First-principles data

rhombohedral RuMoCr$_2$ (R-3m, no. 166) by AM05 → average DOS within approximately ±0.4 eV of the Fermi level 1.584 states/eV per atom
ZrPd6Pt2 (Immm) by r²SCAN+SOC → average DOS within approximately ±0.4 eV of the Fermi level 0.806 states/eV per atom, E$_{mix}$ (ref. ZrPt$_8$ and ZrPd$_8$, both I4/mmm) -8.901 meV per atom
tetragonal ordered Cd$_{0.75}$Hg$_{0.25}$TlCl (I-42m, no. 121) by vdW-DF3-opt1 → average DOS within approximately ±0.4 eV of the Fermi level 0.097 states/eV per atom
VIr5 (Cmmm) by LAK → average DOS within approximately ±0.4 eV of the Fermi level 0.665 states/eV per atom
monoclinic Au$_2$Ag$_2$Nb (Cm, no. 8) by r²SCAN+SOC → average DOS within approximately ±0.4 eV of the Fermi level 0.690 states/eV per atom, E$_{mix}$ (ref. NbAu$_4$ and NbAg$_4$, both I4/m) -63.25 meV per atom
tetragonal CdCaSi (P4/nmm, no. 129) by r²SCAN+D3(BJ)-ATM → average DOS within approximately ±0.4 eV of the Fermi level 0.188 states/eV per atom
orthorhombic Ru$_2$YSi$_2$ (Fmmm, no. 69) by HISS → average DOS within approximately ±0.4 eV of the Fermi level 0.319 states/eV per atom
tetragonal ordered Ca$_3$Mg$_{0.5}$Cd$_{1.5}$In (I4mm, no. 107), in the unit cell of Ca$_6$MgCd$_3$Al$_2$ by DFT (LDA) → average DOS within approximately ±0.4 eV of the Fermi level 0.597 states/eV per atom
tetragonal ZnSc$_2$Mg$_2$ (I4/mmm, no. 139) by DFT (PBEsol) (remark: doubtful: it relaxed to a cell whose proportions differ from the given one's by over 8%) → average DOS within approximately ±0.4 eV of the Fermi level 0.873 states/eV per atom, highest phonon frequency at q = 0 for the cell used in the calculation 241.8 1/cm
tetragonal WFeV$_2$ (P4/mmm, no. 123) by hybrid DFT (HSE06) → average DOS within approximately ±0.4 eV of the Fermi level 0.315 states/eV per atom, highest phonon frequency at q = 0 for the cell used in the calculation 334.9 1/cm
HfTa5Sn2 (P-4m2) by r²SCAN+D3(BJ)+SOC → average DOS within approximately ±0.4 eV of the Fermi level 1.031 states/eV per atom, E$_{mix}$ (ref. Hf$_3$Sn and Ta$_3$Sn, both Pm-3n) 34.97 meV per atom
Zr2Pt2Se7Te (P3m1), +0.5% uniaxial strain along [1-100] by rVV10 → average DOS within approximately ±0.4 eV of the Fermi level 0.299 states/eV per atom, energy relative to the unstrained structure 0.191 meV per atom, σ (uniaxial, tension positive) 0.484 GPa
monoclinic La$_6$SbAs$_3$Se$_2$ (C2, no. 5) by vdW-DF2 → average DOS within approximately ±0.4 eV of the Fermi level 0.499 states/eV per atom
tetragonal InCuPd$_2$ (I4/mmm, no. 139) by LAK → average DOS within approximately ±0.4 eV of the Fermi level 0.254 states/eV per atom
cubic ordered RuAl$_{0.75}$Ga$_{0.25}$ (Im-3m, no. 229) by DFT (r2SCAN) → average DOS within approximately ±0.4 eV of the Fermi level 0.748 states/eV per atom, G$_{Hill}$ 115.0 GPa, E$_{VRH}$ 294.7 GPa, highest phonon frequency at q = 0 for the cell used in the calculation 354.3 1/cm, E$_{mix}$ (ref. RuAl and RuGa, both Pm-3m) -4.367 meV per atom, polycrystalline Poisson's ratio ν (Hill average) 0.281
rhombohedral SnAg$_5$ (R32, no. 155) by WC → average DOS within approximately ±0.4 eV of the Fermi level 0.277 states/eV per atom
orthorhombic Zn$_4$Au$_3$NiSr$_2$ (Amm2, no. 38) by hybrid DFT (HSE06) → average DOS within approximately ±0.4 eV of the Fermi level 0.385 states/eV per atom, highest phonon frequency at q = 0 for the cell used in the calculation 212.9 1/cm, E$_{mix}$ (ref. SrAu$_2$Zn$_2$ and SrNi$_2$Zn$_2$, both I4/mmm) -6.599 meV per atom
Ba4Pd4Te3Se (Imm2), +2% biaxial strain in the (010) plane by DFT (PBEsol) → average DOS within approximately ±0.4 eV of the Fermi level 0.081 states/eV per atom, energy relative to the unstrained structure 9.747 meV per atom, mean in-plane normal stress in the tension-positive convention 2.801 GPa
Pd4Ni (C2/m) by AM05+SOC → average DOS within approximately ±0.4 eV of the Fermi level 1.557 states/eV per atom, largest local magnetic moment (spin contribution) 0.880 Bohr magnetons, maximum on-site orbital magnetic moment (absolute value) 0.080 Bohr magnetons
orthorhombic Sn$_3$Ru$_6$TaZr$_2$ (Cmmm, no. 65) by HSE12s → average DOS within approximately ±0.4 eV of the Fermi level 0.365 states/eV per atom
monoclinic CuCoLaLi (C2, no. 5) by optB88-vdW → average DOS within approximately ±0.4 eV of the Fermi level 0.582 states/eV per atom
VMnAs (P4/nmm) by hybrid DFT (HSE06) → average DOS within approximately ±0.4 eV of the Fermi level 0.372 states/eV per atom, largest local magnetic moment (spin contribution) 4.208 Bohr magnetons
BaAuAgSn2 (F222) by DFT (LDA) → average DOS within approximately ±0.4 eV of the Fermi level 0.394 states/eV per atom
Cr1 Mo1 V2 (Immm) by DFT (PBEsol) → average DOS within approximately ±0.4 eV of the Fermi level 0.931 states/eV per atom
orthorhombic InFe (Cmmm, no. 65) by DFT (r2SCAN) → average DOS within approximately ±0.4 eV of the Fermi level 0.568 states/eV per atom, electron spin polarization in an energy window around E$_F$ -40.39 %, largest local magnetic moment (spin contribution) 2.670 Bohr magnetons
orthorhombic ordered Pd$_3$In$_{1.5}$Ga$_{0.5}$Hf (Cmmm, no. 65) by MS0 → average DOS within approximately ±0.4 eV of the Fermi level 0.343 states/eV per atom
cubic Sn$_8$PtIn$_3$ (Pm-3m, no. 221) by MS1 (remark: doubtful) → average DOS within approximately ±0.4 eV of the Fermi level 0.369 states/eV per atom
SrCu2O3 (Pmmn), -1% uniaxial strain along [001] by HSE12s → average DOS within approximately ±0.4 eV of the Fermi level 0.239 states/eV per atom, energy relative to the unstrained structure 0.462 meV per atom, σ (uniaxial, tension positive) -1.101 GPa
Sc3PS2 (C2/m) by DFT (PBEsol) → average DOS within approximately ±0.4 eV of the Fermi level 0.424 states/eV per atom, highest phonon frequency at q = 0 for the cell used in the calculation 354.3 1/cm
monoclinic LuY$_3$B$_4$ (Cm, no. 8) by hybrid DFT (HSE06) → average DOS within approximately ±0.4 eV of the Fermi level 0.488 states/eV per atom, highest phonon frequency at q = 0 for the cell used in the calculation 916.1 1/cm, E$_{mix}$ (ref. YB and LuB, both Cmcm) 1.486 meV per atom
orthorhombic Pb$_3$Si$_3$Ge$_2$ (Pmm2, no. 25) by DFT (r2SCAN) → average DOS within approximately ±0.4 eV of the Fermi level 0.195 states/eV per atom, highest phonon frequency at q = 0 for the cell used in the calculation 352.5 1/cm, E$_{mix}$ (ref. Pb$_3$Ge$_5$ and Pb$_3$Si$_5$, both Pmm2) 18.84 meV per atom
tetragonal SnAu$_2$Ag$_2$Sb (P4mm, no. 99) by DFT (PBEsol) → average DOS within approximately ±0.4 eV of the Fermi level 0.316 states/eV per atom, highest phonon frequency at q = 0 for the cell used in the calculation 148.5 1/cm